ωB97M-V//ωB97X-D3(BJ) gives gaseous La(NH2)(OiPr)2 (name: amidodiisopropoxolanthanum) a ΔE_relax (cation, neutral geometry → cation geometry) of -0.93 eV and a change in anion energy upon geometry optimization from the neutral structure of -0.06 eV.